## Al4AsSb3 (space group No. 215), S_Sb, chemically ordered alloy
DD-RSH-CAM results
distance between S and its nearest neighbor Al in the -1 charge state: 2.28 Å
off-center distance of the S dopant, charge state -1: 0.63 Å